DFT results

| Formula | System | Theory | Remark | Switching barrier [meV per formula unit] | Energy of the reversed state relative to the start, with the dopants left in place [meV per formula unit] | Spontaneous polarization (half the charge switched along c) [μC/cm²] |
|---|---|---|---|---|---|---|
| B/La co-substituted wurtzite AlN with cation-site fractions of 12.5% B and 12.5% La | zero stress, single Al36B6La6N48 SQS, homogeneous polarization switching via the nonpolar h-BN-like phase | PBEsol | not checked against measurements | 247.3 | -24.4 | 128.1 |